Simulation summary

- K2Cu4O(SO4)4 (P-421c): r²SCAN+U largest site-resolved magnetic moment 0.73 Bohr magnetons, μ_0M_s 0.00 T, energy advantage of parallel spin alignment over the best alternative arrangement -12 meV per magnetic atom
- Co4GeP3 (Pm): r2SCAN (remark: the magnetic order is undecided) largest site-resolved magnetic moment 0.16 Bohr magnetons, μ_0M_s 0.06 T, unsigned degree of spin polarisation at EF 45 %, energy advantage of parallel spin alignment over the best alternative arrangement 1 meV per magnetic atom
- Lu3GeC (Cmcm): r2SCAN largest site-resolved magnetic moment 0.07 Bohr magnetons, μ_0M_s 0.00 T, unsigned degree of spin polarisation at EF 0.00 %
- Al3VO6 (Pna21): r²SCAN+U largest site-resolved magnetic moment 1.44 Bohr magnetons, μ_0M_s 0.00 T, energy advantage of parallel spin alignment over the best alternative arrangement -79 meV per magnetic atom